DFT results

Formula; Symmetry; Case; Method; Sb IS vs. InSb [mm/s]; Sb quadrupole interaction eQV_zz [mm/s]; Principal EFG component V_zz at the Sb site [×10²¹ V/m²]; Antimony electric field gradient (EFG) asymmetry parameter
orthorhombic potassium calcium indium antimonide K2CaInSb2; Ibam; Mössbauer signal from 121Sb nuclei; r2SCAN+rVV10; 0.43; -10.16; 23.2; 0.92
hexagonal titanium silver antimonide Ti6AgSb2; P-62m; Mössbauer signal from 121Sb nuclei; r²SCAN; 2.14; -3.19; 7.27; 0.00
rhombohedral Zr3SbS8; R-3m; Mössbauer signal from 121Sb nuclei; r2SCAN+rVV10; -2.50; 1.54; -3.52; 0.00
monoclinic Sr2AgSbO6; P2_1/c; Mössbauer signal from 121Sb nuclei; r²SCAN; 7.59; 7.37; -16.8; 0.10
orthorhombic La7SbSe5; Cmcm; Mössbauer signal from 121Sb nuclei; r2SCAN+rVV10; 1.25; 4.04; -9.22; 0.89
orthorhombic Sb(SO4)F3; P2_12_12_1; Mössbauer signal from 121Sb nuclei; r2SCAN+rVV10; 9.23; 6.48; 14.8; 0.99
hexagonal Sr2Cu2SbP; P-6m2; Mössbauer signal from 121Sb nuclei; r²SCAN; 2.13; -1.01; 2.31; 0.00
tetragonal SrCu4SbP2; P4/mmm; Mössbauer signal from 121Sb nuclei; r²SCAN; 0.51; 3.26; -7.44; 0.00
Sc5Sb2P; Pnma; 121Sb Mössbauer spectrum; r²SCAN; 1.88; 2.56; -5.83; 0.59
monoclinic NH4SbCl6; C2/c; Mössbauer signal from 121Sb nuclei; r2SCAN+rVV10; 4.66; 0.72; -1.65; 0.18
monoclinic calcium gold antimonide CaAu3Sb; P2_1/c; Mössbauer signal from 121Sb nuclei; r²SCAN; -0.70; 4.56; -10.4; 0.96
cubic ordered InSb0.75As0.25; P-43m; Mössbauer signal from 121Sb nuclei; r2SCAN+rVV10; 0.49; 1.52; -3.46; 0.00